DFT results

| Compound | System | Functional | Remark | Transition-state energy (relative to the separated reactants) [eV] | Activation barrier (from the adsorbed state) [eV] |
|---|---|---|---|---|---|
| a-SiO2 (4.1 OH/nm²) | reaction O-H* + Ru(EtCp)2 → O-Ru(EtCp)* + EtCpH (Ru(EtCp)2 = bis(ethylcyclopentadienyl)ruthenium) at a full inhibitor layer of hexamethyldisilazane (bound by SiMe3(NHSiMe3) + H* → SiC3H9* + SiC3H11N; 2.8 per nm²), lateral cell area: 1.45 nm² | HSE06-D3(BJ)//r2SCAN+rVV10 | not checked against measurements; from a constrained structure, not a true saddle; one patch of a glass that a learned potential made; the slab has a lower form | 5.22 | 5.83 |